First-principles data

Within r2SCAN, low-density amorphous InGaZnO$_4$ (5.24 g/cm³) containing one interstitial O$_2$ molecule (at a site beside a void where it rests at charge 0 as a triplet O2 molecule, with O bonded to no metal, and O bonded to no metal, Fermi level at the conduction band minimum, against O2 gas) (remark: a learned potential made the glass; not checked against measurements, and a related check on crystals missed; without dispersion; one site in one model) is found to have a defect formation energy, q = 0 of -0.14 eV.